DFT-r2SCAN run on Si (space group Fd-3m), iridium replacing silicon at the Shockley partial of 90° character, Burgers vector 1/6⟨112⟩, line along ⟨110⟩, glide plane (111), core structure: glide set, with the single-period reconstruction, one defect per 15.4 Å of line finished: d_min(Ir–X) in bulk, X = any neighboring atom, charge state +1 = 2.32 Å, Löwdin partial charge of Ir in the bulk for the +1 charge state = 0.17 e
DFT-r2SCAN run on Ti (space group P63/mmc), Ir on Ti's site at the top of the slip by 1/3[-12-10] on (10-10) (remark: this method probably overstates the magnetism) finished: nearest-neighbor distance of Ir on the site nearest the fault plane = 2.468 Å, nearest-neighbor distance of Ir far from the fault = 2.732 Å